Calculated properties

- N4Sc3Zr (Cmmm, orthorhombic): r²SCAN+rVV10 cell volume per atom 11.5 Å3/atom
- Th2Ge3 (Immm): r²SCAN magnetization M 0.00 μ_B/atom